DFT results

MoFePb2O6 in No. 123; PET-OMat-S (machine-learned potential); volume: 13.0 Å³/atom
RbCs5As2 in P3m1; MACE-MPA-0 (machine-learned potential); volume: 48.7 Å³/atom
InAl$_4$NSb$_4$ in R3m, No. 160; DFT-PBEsol; volume: 26.2 Å³/atom
C$_4$H$_{12}$F$_4$O$_2$Te$_2$Sn$_2$ in P-1, No. 2; vdW-DF3-opt1; volume: 12.1 Å³/atom